First-principles data

At the GGA-PBEsol level, Pb4Sn2SeTe5 (P3m1) (remark: doubtful: the gap is so narrow that the bands may be inverted) shows a harmonic mean of the directional hole effective masses of 0.073 m_0.
At the r²SCAN level, In3GaTe4 (Cmcm) (remark: doubtful: the gap is so narrow that the bands may be inverted) shows a harmonic mean of the directional hole effective masses of 0.398 m_0.
According to r²SCAN, KNaCdTe2 (I-4m2) has a harmonic mean of the directional hole effective masses of 0.591 m_0.
At the r²SCAN level, Ca3SiO5 (P-43m) (remark: doubtful) shows a harmonic mean of the directional hole effective masses of 2.377 m_0.
At the vdW-DF2 level, Hf2TiSe3S3 (P1) shows a harmonic mean of the directional hole effective masses of 0.376 m_0 and a Hf2TiSe6–Hf2TiS6 mixing energy (R-3 endmembers as reference) of 0.949 meV atom⁻¹.
According to r²SCAN, Hf2SnS4Se2 (Cm) has a harmonic mean of the directional hole effective masses of 0.967 m_0.
At the HISS level, Mg2SnPbS2Se2 (Cm) shows a harmonic mean of the directional hole effective masses of 0.542 m_0, a highest phonon frequency at q = 0 for the cell used in the calculation of 327.4 cm^-1 and a MgPbSSe–MgSnSSe mixing energy (C2/m endmembers as reference) of 0.577 meV atom⁻¹.
At the r2SCAN+rVV10 level, AuTlI3Br (Cc) (remark: doubtful) shows a harmonic mean of the directional hole effective masses of 1.228 m_0.
According to TASK, Na2Ag2Br3I (C2) has a harmonic mean of the directional hole effective masses of 1.923 m_0.
At the r²SCAN level, Ca5Au2O8 (I4/mmm) shows a harmonic mean of the directional hole effective masses of 1.598 m_0.
According to N12, Cd4ZnSe5 (I-4m2) has a harmonic mean of the directional hole effective masses of 0.175 m_0.
At the r²SCAN level, BeCd3TeSe3 (R3m) shows a harmonic mean of the directional hole effective masses of 0.361 m_0, a highest phonon frequency at q = 0 for the cell used in the calculation of 406.0 cm^-1 and a BeCd3Se4–BeCd3Te4 mixing energy (P-43m endmembers as reference) of 13.99 meV atom⁻¹.
At the r²SCAN level, CdMgSeTe (I212121) shows a harmonic mean of the directional hole effective masses of 0.386 m_0.
At the HSE level, BaSrLa2F10 (C2) (remark: doubtful) shows a harmonic mean of the directional hole effective masses of 2.404 m_0.
At the TM level, Mg2Ge4TeS2Se3 (Cm) shows a harmonic mean of the directional hole effective masses of 0.303 m_0.
At the SCAN+rVV10 level, AlGa3Se2S2 (Pm) shows a harmonic mean of the directional hole effective masses of 0.395 m_0.
According to r²SCAN, RbKMg2As2 (P4mm) has a harmonic mean of the directional hole effective masses of 0.660 m_0.
At the GGA-PBEsol level, ZrTi2Pt3Si3 (P3m1) shows a harmonic mean of the directional hole effective masses of 0.672 m_0, a modulus of rigidity (Hill average) of 70.72 GPa, a Hill Young's modulus EH of 186.9 GPa, a single-crystal elastic constant C11 of 281.7 GPa and a single-crystal elastic constant C12 of 125.9 GPa.
At the DFT-LDA level, Sc2Ga3AlN6 (Cmmm) shows a harmonic mean of the directional hole effective masses of 0.394 m_0.
At the GGA-PBEsol level, ZnSnPAs (I2_12_12_1) shows a harmonic mean of the directional hole effective masses of 0.071 m_0, a modulus of rigidity (Hill average) of 36.36 GPa, a Hill Young's modulus EH of 92.33 GPa, a ν (Hill average) of 0.270 and an isotropic aggregate VP of 4.754 km s⁻¹.
According to r²SCAN, Mg4Zn4S5Se3 (R3m) has a harmonic mean of the directional hole effective masses of 0.490 m_0.
At the mTASK level, AgInGa4Te4Se4 (P-42m) (remark: doubtful) shows a harmonic mean of the directional hole effective masses of 0.434 m_0.
At the r²SCAN level, Y2ScGaN4 (Pmmm) shows a harmonic mean of the directional hole effective masses of 0.365 m_0.
At the HSE level, MgCdZn2O4 (Cmmm) (remark: doubtful) shows a harmonic mean of the directional hole effective masses of 0.805 m_0.